DFT results

We ran PBEsol on HSE06 geometries on the Liᵢ-Mn_Ga complex in wurtzite GaN (P6₃mc) (charge +1, spin 2, about C1 symmetry, nucleus: Ga with 4 N at 1.89 to 2.01 Å and 1 Li at 2.33 Å, 3.4 Å from the atom with the most spin) and found that its quadrupole coupling eQVzz/h of ⁶⁹Ga is -23.1 MHz and its net spin on the atom (in its Voronoi cell) is 0.012 electrons. We ran DD-PBE0 on HSE06 geometries on the V_O-Ca_Ga complex in monoclinic Ga₂O₃ (charge 0, spin 1/2, on the O site with 3 Ga at a mean 1.91 Å and the Ga site with 6 O at a mean 2.00 Å, about C1 symmetry, nucleus: Ga with 3 O at 1.83 to 1.86 Å, with the most spin) (remark: this charge is never the stable one) and found that its quadrupole coupling eQVzz/h of ⁶⁹Ga is 22.6 MHz and its net spin on the atom (in its Voronoi cell) is 0.478 electrons. When the Nᵢ defect in InGaZnO₄ (P2/m) (Ga and Zn ordered in rows, charge 0, spin 1/2, about Cs symmetry, nucleus: Ga with 1 N at 1.91 Å and 4 O at 1.93 to 1.94 Å, 1.91 Å from the atom with the most spin) is calculated with hybrid DFT (HSE06), the quadrupole coupling eQVzz/h of ⁶⁹Ga is -34.9 MHz, the field-gradient asymmetry η is 0.13, the net spin on the atom (in its Voronoi cell) is 0.001 electrons, the net s spin on the atom (in its PAW sphere) is -0.006 electrons, the net p spin on the atom (in its PAW sphere) is -0.005 electrons and the net d spin on the atom (in its PAW sphere) is 0.005 electrons.